Calculations on the dissociation of an isolated TiF4(NH3) molecule into TiF3(NH3) and F⁻ upon capture of a free electron with CCSD(T)//ωB97X-D3(BJ) (remark: not checked against measurements) yield a thermochemical onset at 0 K of 2.17 eV.